Simulation summary

- unsupported 6-cation-layer ZrO2 (100) slab cleaved from the monoclinic P21/c phase, bare 1×2 slab: HSE06 on r2SCAN+rVV10 geometries (remark: not checked against measurements; the k-mesh can miss a band edge) ionisation energy (mean of both faces) 8.25 eV, electron affinity (mean of both faces) 3.26 eV, calculated band gap (counting any surface states) 5.0 eV
- antipolar Pbca Hf0.5Zr0.5O2 (100) slab in vacuum (6 cation layers), indices in the a, b, c = 10.0, 5.2, 5.1 Å setting, Hf/Zr alternating plane by plane, after adsorption of 4 H2O per side per 27 Å² cell: HSE06 on r2SCAN+rVV10 geometries (remark: not checked against measurements; some molecules are loosely bound and turn easily; sensitive to the arrangement of H; the k-mesh can miss a band edge) ionisation energy (mean of both faces) 8.67 eV, electron affinity (mean of both faces) 3.04 eV, calculated band gap (counting any surface states) 5.6 eV
- unsupported 8-cation-layer HfO2 (100) slab cleaved from the tetragonal P42/nmc phase, orientation given for a 3.6 × 3.6 × 5.2 Å bulk cell, excess oxygen bound as peroxide, 1 O per 37 Å² cell on each surface: one-shot HSE06 on r2SCAN+rVV10 orbitals and geometries (remark: not checked against measurements; it may have no barrier to the lower form; only metastable; the k-mesh can miss a band edge) ionisation energy (mean of both faces) 7.25 eV, electron affinity (mean of both faces) 1.89 eV, calculated band gap (counting any surface states) 5.4 eV